compound; system; theory; remark; result
amorphous carbon-doped silicon oxide (SiCOH) with a methyl/Si molar ratio of two thirds (represented by Si27C18O45H54); reaction Si-O + H2S → Si-SH + H-O of one molecule with one Si-O bond, a single typical 1.62 Å bond between the attacked Si (bound to 3 O, 1 C) and the leaving O (bound to 2 Si, bond angle 150°); transition-state theory on r²SCAN+rVV10; "not checked against measurements; the glass is a bond-switching model; rough, as the saddle's unstable mode wasn't resolved; no tunnelling or back reaction"; log10(A/s⁻¹) at 900 °C (ZPE term included in A) 11.4
a-Al2O3 slab with 7.2 surface OH per nm²; inhibitor layer of butylsilane (bound by SiH3(nBu) + H* → SiC4H11* + H2), slab cell with a surface area of 1.11 nm²; ωB97M-V//r²SCAN+rVV10; "r2SCAN+rVV10 missed its lab check on layers' densities and losses; one patch of a glass that a learned potential made; sensitive to the site; the slab has a lower form"; full-layer coverage, until sites run out or further molecules gain over 0.5 eV less than the first 3.6 molecules per nm²